Computed values

orthorhombic Ge7SnSi2 (#44) was studied in PBEsol, where its energy of mixing from Ge7Si3 and Ge7Sn3 in the Cm structure equals 18.44 meV/atom.